{"compound": "(100) GaAl2As3 surface", "space_group": "I-4m2, No. 119", "system": "10.0 Å film", "method": "r2SCAN", "ionization potential [eV]": 5.47}
{"compound": "(110) Pb6S3SeTe2 surface", "space_group": "P2/m, No. 10", "system": "11.5 Å film", "method": "PBE", "ionization potential [eV]": 4.66}
{"compound": "Bi2Te2Se", "system": "two-dimensional crystal", "method": "LDA", "remark": "doubtful", "ionization potential [eV]": 5.64}
{"compound": "CdF2", "system": "thin (111)-oriented layer, about 10 Å thick", "method": "PBE", "ionization potential [eV]": 8.28}
{"compound": "(010) ordered Sc0.5Al0.5N surface", "space_group": "Pna21, No. 33", "system": "13.7 Å film", "method": "LDA", "ionization potential [eV]": 4.73}
{"compound": "(100) Cd2ZnSSe2 surface", "space_group": "I-4m2, No. 119", "system": "10.5 Å film", "method": "r2SCAN", "ionization potential [eV]": 5.94}
{"compound": "TaNbWS6", "space_group": "Cm, No. 8", "system": "two-dimensional crystal, 1 layer", "method": "r2SCAN+rVV10", "ionization potential [eV]": 6.01}
{"compound": "(100) ferroelectric orthorhombic HfO2 surface", "system": "7.8 Å film", "method": "AM05", "ionization potential [eV]": 6.97}
{"compound": "(100) SnGeSi surface", "space_group": "Imm2, No. 44", "system": "4.1 Å film, hydrogen-capped", "method": "PBEsol", "ionization potential [eV]": 4.80}
{"compound": "(100) ordered Hf0.5Ti0.5O2 surface", "space_group": "P-421m, No. 113", "system": "7.1 Å film", "method": "PBE", "ionization potential [eV]": 7.59}
{"compound": "(11-20) ordered CsCl0.5I0.5 surface", "space_group": "R-3m, No. 166", "system": "10.0 Å film", "method": "SCAN", "ionization potential [eV]": 5.30}
{"compound": "InGaN2", "space_group": "Pmc21", "system": "(010) surface, 17.7 Å film", "method": "PBE", "ionization potential [eV]": 5.10}
{"compound": "(010) CaSc2ZrO6 surface", "space_group": "P21/c, No. 14", "system": "10.3 Å film", "method": "PBEsol", "ionization potential [eV]": 6.49}
{"compound": "(11-20) SrHfCO surface", "space_group": "R3m, No. 160", "system": "6.9 Å film", "method": "HSE06@PBE", "ionization potential [eV]": 3.27}
{"compound": "(11-20) In5Sb4Bi surface", "space_group": "R3m, No. 160", "system": "9.3 Å film", "method": "PBE+D3", "ionization potential [eV]": 4.32}
{"compound": "(110) half-Heusler YPtBi surface", "system": "4.8 Å film", "method": "PBEsol", "ionization potential [eV]": 3.53}
{"compound": "(110) LaH3 surface", "space_group": "Fm-3m, No. 225", "system": "9.7 Å film", "method": "PBEsol", "ionization potential [eV]": 2.31}
{"compound": "(11-20) K2PtC2 surface", "space_group": "P-3m1, No. 164", "system": "7.8 Å film", "method": "HSE06@PBE", "ionization potential [eV]": 3.36}
{"compound": "(11-20) ordered Cd0.8Hg0.2Te surface", "space_group": "R3m, No. 160", "system": "9.2 Å film", "method": "PBEsol", "ionization potential [eV]": 5.19}
{"compound": "(110) rock-salt SrTe surface", "space_group": "Fm-3m, No. 225", "system": "11.9 Å film", "method": "PBE0@PBE", "ionization potential [eV]": 4.92}
{"compound": "(11-20) ordered Cd0.5Hg0.5S surface", "space_group": "R3m, No. 160", "system": "8.4 Å film", "method": "PBE", "ionization potential [eV]": 5.82}
{"compound": "PbGeS2", "system": "two-dimensional crystal", "method": "PBE", "ionization potential [eV]": 4.49}
{"compound": "(010) orthorhombic CaH2 surface", "system": "3.5 Å film", "method": "PBEsol", "ionization potential [eV]": 5.07}
{"compound": "Al2AsSb", "space_group": "R3m", "system": "(11-20) surface, 8.5 Å film", "method": "PBE0@PBE", "ionization potential [eV]": 5.74}
{"compound": "(110) rock-salt LiH surface", "system": "7.0 Å film", "method": "PBEsol", "ionization potential [eV]": 4.06}
{"compound": "(0001) β-Si3N4 surface", "system": "4.4 Å film", "method": "MS2", "ionization potential [eV]": 5.92}
{"compound": "monoclinic AlGaO3", "space_group": "C2/m", "system": "(100) surface, 20.9 Å film", "method": "HSE06@PBE", "ionization potential [eV]": 8.13}
{"compound": "HfZrS4", "space_group": "C2/m", "system": "sheet, 2 layers", "method": "LDA", "ionization potential [eV]": 6.51}
{"compound": "In3AlGa2S3Se3", "space_group": "Cm, No. 8", "system": "two-dimensional crystal, 3 layers", "method": "PBEsol+D3", "remark": "doubtful", "ionization potential [eV]": 4.86}
{"compound": "ScBiSb2Te6", "system": "two-dimensional crystal", "method": "r2SCAN", "remark": "doubtful", "ionization potential [eV]": 5.64}
{"compound": "MnP2GeSe6", "system": "two-dimensional crystal", "method": "HSE06", "ionization potential [eV]": 5.92}
{"compound": "(10-11) CaCd2Sb2 surface", "space_group": "P-3m1, No. 164", "system": "14.2 Å film", "method": "optB86b-vdW", "ionization potential [eV]": 4.49}